DFT results

## orthorhombic titanium vanadium oxide TiVO4 [Pmma], (100) face, 5.7 Å film
HSE results
remark: doubtful
calculated band gap: 1.3 eV

## monoclinic strontium gold germanide Sr3Au2Ge2 [C2/m], (001) face, 14.5 Å film
optPBE-vdW results
calculated band gap: 0.0 eV

## hexagonal calcium gold antimonide CaAuSb [P63mc], (10-10) face, 8.1 Å film
HSE results
calculated band gap: 0.9 eV

## In8Al [I4/mmm], (100) surface, 20.3 Å film
r²SCAN results
calculated band gap: 0.0 eV